ClCu2Li2N in Immm, (010) biaxial strain, ε = +1.5%; DFT-PBEsol; strain-induced change in total energy: 1.330 meV per atom; mean in-plane stress σ∥ (positive = tensile): 0.875 GPa
W2S3Se, sheet, +0.5% uniaxial strain along a shortest lattice vector; DFT-PBEsol; strain-induced change in total energy: 0.292 meV per atom; σ2D (uniaxial, tensile positive): 0.699 N/m